{"formula": "Sc₂InAl₂N₅", "sg": "#12", "xc": "LDA", "orientationally averaged effective hole mass (harmonic average) [mₑ]": 0.592}
{"formula": "Ba₃AsCl₃", "sg": "#221", "xc": "r2SCAN", "orientationally averaged effective hole mass (harmonic average) [mₑ]": 0.371}